{"compound": "calcium copper silicide (CaCuSi2)", "space_group": "P21/m, no. 11", "method": "r2SCAN", "C11 [GPa]": 127, "C12 [GPa]": 44.1, "C13 [GPa]": 40.5, "C22 [GPa]": 189, "C23 [GPa]": 59.8, "C33 [GPa]": 180}
{"compound": "C22H18CuN2O18Yb2", "space_group": "P-1", "method": "r²SCAN+rVV10", "C45 [GPa]": 1.8, "C46 [GPa]": 7.4, "C56 [GPa]": 7.9}
{"compound": "yttrium hafnium cobalt arsenide (YHfCoAs2)", "space_group": "P63mc, no. 186", "method": "r2SCAN", "C11 [GPa]": 234, "C12 [GPa]": 101, "C13 [GPa]": 63.9, "C33 [GPa]": 185, "C44 [GPa]": 81.8}
{"compound": "C6H9ClN2O6S", "space_group": "P21, no. 4", "method": "r²SCAN+rVV10", "C44 [GPa]": 11.8, "C55 [GPa]": 8.0, "C66 [GPa]": 12.6, "C15 [GPa]": -4.3, "C25 [GPa]": 0.7, "C35 [GPa]": -4.4}
{"compound": "ordered Zr0.5Ti1.5Ge", "space_group": "I4mm, no. 107", "method": "r2SCAN", "C11 [GPa]": 173, "C12 [GPa]": 117, "C13 [GPa]": 78.4, "C33 [GPa]": 283, "C44 [GPa]": 76.5, "C66 [GPa]": 128}
{"compound": "Nd3Cu4Ge4", "space_group": "Immm", "method": "r2SCAN", "C11 [GPa]": 187, "C12 [GPa]": 70.9, "C13 [GPa]": 54.0, "C22 [GPa]": 166, "C23 [GPa]": 41.9, "C33 [GPa]": 197}
{"compound": "La2NiZn3 intermetallic", "space_group": "Pmm2, no. 25", "method": "r2SCAN", "remark": "elastically unstable", "C44 [GPa]": -0.5, "C55 [GPa]": 8.8, "C66 [GPa]": 10.6}
{"compound": "SrMg2Ag4", "space_group": "I4/mmm", "method": "r2SCAN", "C11 [GPa]": 96.0, "C12 [GPa]": 52.5, "C13 [GPa]": 31.1, "C33 [GPa]": 96.6, "C44 [GPa]": 16.9, "C66 [GPa]": 23.0}
{"compound": "NaMgPSO3·9H2O", "space_group": "P21, no. 4", "method": "r²SCAN+rVV10", "C11 [GPa]": 51.9, "C12 [GPa]": 23.8, "C13 [GPa]": 27.0, "C22 [GPa]": 43.0, "C23 [GPa]": 33.0, "C33 [GPa]": 63.6}
{"compound": "Ga2BiSbO8", "space_group": "Cmmm, no. 65", "method": "r2SCAN", "C11 [GPa]": 491, "C12 [GPa]": 16.1, "C13 [GPa]": 106, "C22 [GPa]": 310, "C23 [GPa]": 179, "C33 [GPa]": 416}
{"compound": "YCuZnAl2 intermetallic", "space_group": "I4mm, no. 107", "method": "r2SCAN", "C11 [GPa]": 178, "C12 [GPa]": 35.6, "C13 [GPa]": 72.7, "C33 [GPa]": 148, "C44 [GPa]": 64.4, "C66 [GPa]": 58.9}
{"compound": "MgAs2Se4", "space_group": "C2/m", "method": "r2SCAN", "C46 [GPa]": 8.3}
{"compound": "K3In2P3", "space_group": "Cmcm", "method": "r²SCAN+rVV10", "C11 [GPa]": 42.8, "C12 [GPa]": 22.0, "C13 [GPa]": 12.2, "C22 [GPa]": 43.0, "C23 [GPa]": 17.4, "C33 [GPa]": 55.7}
{"compound": "ordered Sr0.25Ca0.75Ag", "space_group": "Pmm2, no. 25", "method": "r2SCAN", "C11 [GPa]": 43.5, "C12 [GPa]": 29.6, "C13 [GPa]": 26.3, "C22 [GPa]": 58.0, "C23 [GPa]": 30.9, "C33 [GPa]": 49.9}
{"compound": "Y3ZnTe2", "space_group": "Immm", "method": "r²SCAN+rVV10", "C44 [GPa]": 25.1, "C55 [GPa]": 62.4, "C66 [GPa]": 19.0}
{"compound": "C16H10N4", "space_group": "C2, no. 5", "method": "r²SCAN+rVV10", "C11 [GPa]": 31.4, "C12 [GPa]": 10.0, "C13 [GPa]": 9.9, "C22 [GPa]": 16.7, "C23 [GPa]": 10.8, "C33 [GPa]": 29.2}
{"compound": "MnFe intermetallic", "space_group": "Imma, no. 74", "method": "r2SCAN", "C11 [GPa]": 251, "C12 [GPa]": 22.1, "C13 [GPa]": 111, "C22 [GPa]": 241, "C23 [GPa]": 79.9, "C33 [GPa]": 134}
{"compound": "CaPd2Au4 intermetallic", "space_group": "I4/mmm, no. 139", "method": "r2SCAN", "C11 [GPa]": 163, "C12 [GPa]": 123, "C13 [GPa]": 87.6, "C33 [GPa]": 201, "C44 [GPa]": 27.2, "C66 [GPa]": 57.0}
{"compound": "MnP2S6", "space_group": "R3", "method": "r²SCAN+rVV10", "C15 [GPa]": 2.5}
{"compound": "MnO(SeO4)", "space_group": "C2/c", "method": "r²SCAN+U", "C44 [GPa]": 43.3, "C55 [GPa]": 91.8, "C66 [GPa]": 41.5, "C15 [GPa]": 7.3, "C25 [GPa]": 26.1, "C35 [GPa]": -24.1}
{"compound": "monoclinic Bi2Rh", "method": "r2SCAN", "C46 [GPa]": -19.6}
{"compound": "Mg16Al13", "space_group": "I-43m", "method": "r2SCAN", "C11 [GPa]": 99.8, "C12 [GPa]": 31.4, "C44 [GPa]": 29.1}
{"compound": "YNiGa", "space_group": "Pnma", "method": "r2SCAN", "C44 [GPa]": 43.1, "C55 [GPa]": 14.6, "C66 [GPa]": 31.7}
{"compound": "YMg3Ru intermetallic", "space_group": "P21/m, no. 11", "method": "r2SCAN", "remark": "elastically unstable", "C46 [GPa]": 6.6}